a-InGaZnO4 (cooling rate 270 K/ps), O atom (bonded to 1 In, 1 Ga and 1 Zn; 3.43 Å from the defect) at an O vacancy holding one H (charge +1; as H on metal; the missing O was bonded to 1 In, 1 Ga and 2 Zn; nearest metals Ga at 1.9 Å, Zn at 2.0 Å, In at 2.1 Å, Zn at 2.6 Å and Ga at 3.5 Å); LAK on r2SCAN geometries (remark: such values missed their lab check; a learned potential made the glass); ¹⁷O NMR quadrupolar coupling parameter C_Q 5.24 MHz